HISS run on 4H-SiC, pair made of a phosphorus dopant on a carbon site and a carbon-site vacancy, hk configuration on C sites, total magnetic moment 0 μ_B for q = +1 and 1 μ_B for q = 0 (remark: one charge is never the lowest (negative U); this method missed its lab check) finished: transition level above valence band (+1/0) = 2.66 eV, transition level below conduction band (+1/0) = 1.02 eV
HSE06 hybrid DFT run on β-Ga₂O₃, strontium dopant on a gallium site, at the Ga site with 6 O neighbors (average distance 2.00 Å), spin moment 1 μB in the +2 charge state and 2 μB in the +1 charge state (remark: the same atoms are lower as another defect; the spin is unsure; may be a broken-symmetry spin state; from an extrapolated curve; such values missed their lab check) finished: relaxation energy (charge +2, from the geometry of charge +1) = 1.04 eV, Huang Rhys factor (charge +2, from the geometry of charge +1) = 24
r2SCAN on HSE06 geometries run on monoclinic ZrO₂, pair made of a scandium dopant on a zirconium site and an oxygen-site vacancy, charge 0, spin 1/2, on the O site with 3 Zr at a mean 2.09 Å, about C1 symmetry, nucleus: O with 4 Zr at 2.16 to 2.28 Å, 2.21 Å from the atom with the most spin (remark: in a test radical the isotropic part was over 25% off the all-electron value) finished: isotropic ¹⁷O hyperfine coupling a = -5.99 MHz, axial ¹⁷O hyperfine coupling b (A∥ = a + 2b) = -1.35 MHz
PBEsol on HSE06 geometries run on HfZrO4 (Pc), La on Zr's site next to Si on Hf's site, polar orthorhombic phase, Hf and Zr in alternate (001) planes, charge 0, spin 1/2, about C1 symmetry, nucleus: Si with 4 O at 1.66 to 1.70 Å, part of the defect, 2.81 Å from the atom with the most spin (remark: a lower, rearranged state exists; the isotropic part lacks core polarization) finished: isotropic ²⁹Si hyperfine coupling a = 2.54 MHz, axial ²⁹Si hyperfine coupling b (A∥ = a + 2b) = -0.41 MHz
LAK ΔSCF on r2SCAN geometries run on amorphous 1:4:1 indium-gallium-zinc oxide, Ga atom (neighbours O at 1.83, 1.83, 1.86 and 1.92 Å; nearest metal Ga at 2.74 Å; 2.32 Å from the defect) at an O vacancy (charge +2; the missing O was bonded to 2 Ga and 1 Zn; nearest metals Ga at 2.3 Å, Zn at 2.4 Å, Ga at 2.6 Å, Ga at 3.5 Å and Ga at 3.6 Å) (remark: not checked against measurements; a learned potential made the glass; without the cell's charged background, about 0.2 eV higher per unit of positive charge) finished: core-level Ga 2p binding-energy shift (relative to its element's mean in the defect-free film) = 0.39 eV
HSE06-D3(BJ) on r2SCAN+rVV10 geometries run on PtSSe-on-ZrS₂ bilayer with the PtSSe layer ordered Se-Pt-S upward, in the intermediate stacking midway between AbC AcB and AbC BaC, stacking order: bottom → top, anions: uppercase, in-plane lattices: strained to match (remark: not checked against measurements) finished: electrostatic potential step (vacuum above minus below) = -773.7 mV
LAK on r2SCAN geometries run on scandium-doped R3m InGaZnO₄ with a dopant concentration of 1.4×10²¹ cm⁻³ (11.1% of the zinc sites), periodically doped crystal, Ga and Zn segregated by layer, neutral dopants, cell held at the pristine r2SCAN size and shape, no spin-orbit interaction (remark: the same calculation in HSE06 missed its lab check) finished: calculated change in the band gap on doping (between the host-like band edges) = 0.191 eV
r2SCAN meta-GGA run on Ni dopant at a twin boundary on the (21-31) plane of hcp ruthenium, replacing Ru, 3.21 solute atoms per nm² finished: shortest Ni-Ru distance = 2.36 Å, Bader charge of the Ni solute = -0.02 e, expansion normal to the boundary, relative to the clean one = -0.13 Å